{"compound": "cadmium polonide", "space_group": "No. 216", "method": "HSEsol", "magnetic moment [μB per atom]": 0.00}
{"compound": "calcium boride", "space_group": "No. 221", "system": "face: (1 0 0), rich: B", "method": "DFT (r2SCAN)", "surface energy of the most stable (100) termination in the B-rich limit [J/m^2]": 2.37, "work function of the most stable (100) termination in the B-rich limit [eV]": 3.69}
{"compound": "C40 niobium disilicide", "method": "DFT (r2SCAN)", "Wulff shape elongation": 1.09, "flatness of the equilibrium crystal habit": 1, "Wulff-averaged surface energy [J/m^2]": 2.007, "energy of formation of a 5 nm nanocrystal [eV per atom]": -0.306, "ECS sphericity": 0.95}
{"compound": "NaPb2Se3", "space_group": "Immm", "method": "r2SCAN+rVV10", "shear modulus [GPa]": 20, "modulus of elasticity [GPa]": 52}
{"compound": "La7Ag8ZrO16 (lanthanum silver zirconium oxide)", "space_group": "No. 8", "method": "DFT (r2SCAN)", "bulk modulus K [GPa]": 76}
{"compound": "rock salt lead polonide", "system": "(211) facet", "method": "r2SCAN+rVV10", "surface energy γ [J/m^2]": 0.45}
{"compound": "MgBeSe2 (magnesium beryllium selenide)", "space_group": "No. 122", "system": "neutral Mg vacancy, Mg-rich", "method": "DFT (r2SCAN)", "energy of formation [eV]": 5.15}
{"compound": "Sr3Al2As4", "space_group": "C2/c", "method": "G0W0 with spin-orbit coupling", "calculated band gap [eV]": 2.20}
{"compound": "Pd3Te2", "space_group": "Cmcm", "system": "(100) surface", "method": "DFT (r2SCAN)", "surface energy γ [J/m^2]": 0.58}
{"compound": "ScTi3N4", "space_group": "Pm-3m", "method": "r2SCAN+rVV10", "bulk modulus K [GPa]": 278}
{"compound": "SrCu3O4 (strontium copper oxide)", "space_group": "No. 65", "method": "DFT (r2SCAN)", "volumetric mass density [g/cm^3]": 5.35, "decomposition energy (negative if stable) [meV per atom]": 27, "cohesive energy (E_coh) [eV per atom]": 4.43}
{"compound": "CrRh5 intermetallic", "space_group": "No. 65", "method": "r2SCAN with the RPA's correction", "average vacancy-set energy with RPA correction [eV]": 2.35}